Computed values

(131) Ga$_{2}$BaB$_{2}$O$_{7}$ surface (Cmcm) by r2SCAN -> specific surface energy 1.03 J/m2
(110) InIrSc$_{2}$ surface (P4/mmm) by r2SCAN -> specific surface energy 1.24 J/m2
(10$\bar{1}$2) Ta$_{7}$GdO$_{19}$ surface (P$\bar{6}$c2) by r2SCAN -> specific surface energy 1.29 J/m2
(0001) Al$_{4}$HfC$_{4}$ surface (P$\bar{3}$m1) by r2SCAN -> specific surface energy 1.19 J/m2
(011) Al$_{2}$CaS$_{4}$ surface (Fddd) by r2SCAN -> specific surface energy 0.47 J/m2
Fe8Ga (I4/mmm), (100) surface by r2SCAN -> specific surface energy 2.23 J/m2
(20$\bar{1}$) Bi$_{5}$InHg$_{2}$ surface (Cm) by r2SCAN+rVV10 -> specific surface energy 0.43 J/m2
(0001) In$_{3}$S surface (R$\bar{3}$m) by r2SCAN+rVV10 -> specific surface energy 0.42 J/m2